crystal & space group & case & theory & interatomic distance d_N–Al from the defect N, averaged over 2 adjacent Al atoms [Å] \\
\hline
α-Al2O3 & #167 & zirconium–nitrogen complex (Zr_Al–N_O), charge -1, C1 symmetry & PBEsol at r²SCAN's lattice & 1.836 \\